the aqueous cleavage of the Si-O bond of Si(OH)3-OSi(CH3)3 (a cluster model of a silylated oxide or low-k film) by water (helped by H3PO4), 3 further explicit waters, etchant at 1 mol/L, associative path by PBE0-D3(BJ)/SMD//B3LYP-D4 (remark: this method missed its lab check) => ΔG‡(25 °C, largest rise from reactants or any earlier minimum) 81.7 kJ mol⁻¹, log10(k_Eyring/s⁻¹) per bond at 25 °C with 1 mol/L etchant -1.5
Si–Si bond breaking by F⁻ attack on Si(SiH₃)(OH)₂-SiH₃ in water (cluster model for Si), 2 further explicit waters, etchant at 1 mol/L, associative path by ωB97M-V/C-PCM//B3LYP-D4 (remark: this method missed its lab check) => ΔG‡(25 °C, largest rise from reactants or any earlier minimum) 27.0 kJ mol⁻¹, log10(k_Eyring/s⁻¹) per bond at 25 °C with 1 mol/L etchant 8.1
Ge–Si bond oxidation in GeH₂(OH)-SiH₃ (SiGe cluster model) by aqueous H₂SO₅, 3 further explicit waters, etchant at 1 mol/L, its parts already together, an alternative to the lowest path found, one-step oxidation by r²SCAN-D4/SMD//B3LYP-D4 (remark: this method missed its lab check; ωB97M-V's barriers for Ge and SiGe are far above those from measured etch rates) => ΔG‡(25 °C, largest rise from reactants or any earlier minimum) 64.9 kJ mol⁻¹
silicon nitride Si-N scission by OH⁻ with N(CH₃)₄⁺ (aqueous, cluster model Si(NHSiH₃)₂(NH₂)-NHSiH₃), 3 further explicit waters, etchant at 1 mol/L, its parts already together, associative path by ωB97M-V/C-PCM//B3LYP-D4 (remark: this method missed its lab check; ωB97M-V's Si-N barriers are far below those from measured etch rates) => ΔG‡(25 °C, largest rise from reactants or any earlier minimum) 52.3 kJ mol⁻¹, decadic logarithm of the Eyring–Polanyi rate per bond in s⁻¹ at 25 °C with the pre-formed etchant complex at 1 mol dm⁻³ 3.6